{"compound": "clean tantalum (110) surface", "system": "ordered monolayer of the amine C6H7N (R-NH2 → RNH2*, R = phenyl), 2-molecule cell, 4.35 molecules/nm²", "method": "rev-vdW-DF2", "remark": "this kind of calculation missed its lab check; not every molecule is bonded to the surface; a ring has leant over, and binds through its carbons", "SAM thickness (uncoated surface's top atom to molecules' top atom, H atoms excluded) [Å]": 4.6}
{"compound": "clean aluminum (111) surface", "system": "ordered monolayer of the alkyne C20H38 (R-C≡CH → RCC* + ½ H2, R = octadecyl), 1-molecule cell, 3.63 molecules/nm²", "method": "rev-vdW-DF2", "remark": "this kind of calculation missed its lab check", "SAM thickness (uncoated surface's top atom to molecules' top atom, H atoms excluded) [Å]": 17.5}